With rev-vdW-DF2, we obtain for h-BN (space group P63/mmc) (+1.2% uniaxial strain along [1-100]) a strain energy of 3.255 meV atom⁻¹ and a uniaxial stress (tension positive) of 9.835 GPa.